DFT results

crystal	case	functional	workfunction [eV]
ThCr2Si2-type As2BaPd2(100)	4.5 Å film	GGA-PBEsol	3.46